Calculated properties

hybrid DFT (HSE06) predicts that the lead tin selenide Pb3SnSe4 (P4/mmm, #123) has a calculated band gap of 0.22 eV.

DFT (r2SCAN) gives a (001) slab of intermetallic TaRh (about 11 Å thick ({0001} on the underlying hexagonal axes)) a calculated band gap of 0.00 eV.

HISS gives the (010) surface of MgHg2S3 (Imm2) (18.4 Å film) a calculated band gap of 2.22 eV.

hybrid DFT (HSE06) gives the (010) surface of gold copper germanide Au8CuGe2 (C2/m, #12) (10.6 Å film) a calculated band gap of 0.00 eV.

hybrid DFT (HSE06) predicts that the (10-11) surface of Au6Cu7 (R-3m) (12.6 Å film) has a calculated band gap of 0.00 eV.

r²SCAN+D3(BJ) predicts that Hf2SnS5Se (Cm) has a calculated band gap of 0.97 eV.

DFT (PBEsol) gives the intermetallic Sr2Sn (001) surface (Pnma, #62) (10.0 Å film) a calculated band gap of 0.22 eV.

DFT (r2SCAN) gives a (100) slab of intermetallic Sr6MgAg (about 9 Å thick ({110} on the underlying tetragonal axes), with Cd for the outermost Mg) a calculated band gap of 0.00 eV.